Calculated properties

Formula, Space group, Functional, Calculated VBM–CBM gap [eV]
Sn2GeSiO8, "P-1, no. 2", PBEsol, 1.6